At the r2SCAN level, InGaAsSb [P4/mmm] shows an E_form of 0.01 eV/atom.
At the N12 level, ScBiO3 [C2/m] shows an E_form of -2.35 eV/atom.